First-principles data

a single Mo adatom on Si(100)-(2×1), with one OH and one H on each dimer, and every OH on the same side of the row, including any reaction with the surface
functional: r2SCAN+rVV10
remark: this method missed its lab check; an atom lies within the surface; it reacts with the surface, and a lower structure may well be missing
adsorption energy relative to the isolated gas-phase atom (positive = exothermic): 2.81 eV